Simulation summary

With PBE0@PBE, we obtain for a 2D slab of ordered Sn0.5Ge0.5Se (space group #26) (3L) (remark: doubtful) an ionization energy of 5.38 eV. Calculations on a slab cut parallel to the (110) plane of HgPd (approximately 11 Å thick) with DFT-LDA yield a calculated bandgap energy of 0.00 eV. With MACE-MPA-0 (machine-learned potential), we obtain for a neutral Mg-on-Ni antisite (3-fold site) in Mg3Ni20B6 (space group Fm-3m) (29-atom cell, from the pure elements) a formation enthalpy of 0.70 eV. Calculations on ordered CdSe0.5Te0.125S0.375 (space group #160) with DFT (PBE) yield a conduction-band effective mass of 0.07 m_e. Calculations on Al5As2InP4 (space group #8) with DFT (PBE) yield a cell volume per atom of 22.7 Å3/atom. Calculations on a (010)-oriented ordered Sn0.5Si0.5O2 surface (space group #65) (t_film = 6.4 Å) with DFT-LDA yield a calculated bandgap energy of 1.84 eV. Calculations on a (010)-oriented F4FeMg surface (space group #65) (t_film = 13.7 Å) with DFT (PBEsol) yield an average nearest-neighbour interatomic distance of 1.981 angstrom, an extent of the slab's atomic coordinates along the surface normal of 13.20 angstrom and a separation of the closest pair of atoms of 1.907 angstrom. Calculations on InSe (space group P-1) with DFT-LDA yield a calculated bandgap energy of 0.83 eV. When InSe (ε and β) is measured, the band gap is 1.25 eV (298 K, direct, approximate). Calculations on a (100)-oriented AsCoMn surface (space group #25) (t_film = 12.4 Å) with DFT-LDA (remark: doubtful: it includes the strain energy of another functional's geometry) yield a surface energy γ of 1.95 J/m^2. With DFT (PBEsol), we obtain for a (100)-oriented TaW surface (space group #65) (t_film = 9.6 Å) a DOS within ~0.2 eV of E_F of 1.236 states/eV per atom. With DFT (PBE), we obtain for the (010) surface of MnP-type PdSi (space group Pnma) (8.7 Å film) a surface energy γ of 1.31 J/m^2. With DFT (r2SCAN), we obtain for O6Pb2TaY (space group #38) a directionally averaged hole effective mass (harmonic mean) of 0.775 m_e. With rVV10, we obtain for the (100) surface of In2S2Se (space group C2) (19.8 Å film) a calculated smallest valence-to-conduction band gap at the same k-point of 0.353 eV. With SevenNet-l3i5 (machine-learned potential), we obtain for MgZn2HgTe4 (space group I-42m) a c44 of 22.40 GPa, a highest phonon frequency at q = 0 for the cell used in the calculation of 245.7 cm⁻¹ and an enthalpy of mixing ΔH_mix from the I-42m end members MgZn3Te4 and MgHg3Te4 of 6.036 meV atom⁻¹. With LDA (VWN), we obtain for a 2D slab of 2H-S2Ta (2L) a DOS within ~0.2 eV of E_F of 0.756 states/eV per atom. With DFT (PBEsol), we obtain for the (10-10) surface of FePd (space group P63/mmc) (9.2 Å film) a magnetic moment of 1.64 Bohr magnetons per atom.